First-principles data

compound & space group & system & functional & remark & result \\
\hline
rhombohedral copper aluminum titanium oxide (CuAlTi$_2$O$_6$) & R3 & ε$_{biax}$ = +2.4% in the (0001) plane & rigid-ion Morse (force field) & - & energy relative to the unstrained cell 14.69 meV/atom; mean in-plane stress, positive in tension 9.916 GPa \\
monoclinic HfTiGeSi$_3$ & C2 & +2.4% equibiaxial strain in (001), other strain components zero & DFT (PBE) & doubtful & energy relative to the unstrained cell 15.87 meV/atom \\
Ru4GeSi3 & R3 & +3% biaxial strain in the (0001) plane & DFT (r2SCAN) & - & energy relative to the unstrained cell 30.67 meV/atom; mean in-plane stress, positive in tension 11.77 GPa \\
tetragonal intermetallic WMo$_5$ & P4/mmm & -0.8% strain applied along the [001] axis & MACE-MPA-0 (machine-learned potential) & - & energy relative to the unstrained cell 1.345 meV/atom; uniaxial stress, positive in tension -3.407 GPa \\
trigonal titanium cobalt nickel silicide (TiCoNiSi$_6$) & P3m1 & -2% strain applied along the [1$\bar{1}$00] axis & SevenNet-0 (machine-learned potential) & - & energy relative to the unstrained cell 1.547 meV/atom; uniaxial stress, positive in tension -1.727 GPa \\
orthorhombic ordered Si$_{0.5}$Ge$_{0.5}$ & Imm2 & ε$_{biax}$ = +1% in the (001) plane & Tersoff (force field) & - & energy relative to the unstrained cell 2.402 meV/atom; mean in-plane stress, positive in tension 1.793 GPa \\
GeSi2N4 & Pm & -1% biaxial strain in the (001) plane & PET-OMat-S (machine-learned potential) & - & energy relative to the unstrained cell 2.919 meV/atom; mean in-plane stress, positive in tension -4.221 GPa \\
SiGeP2O & P21 & +1.5% biaxial strain in the (010) plane, other dimensions held & SevenNet-l3i5+D3(BJ) (machine-learned potential) & - & energy relative to the unstrained cell 3.352 meV/atom; mean in-plane stress, positive in tension 2.059 GPa \\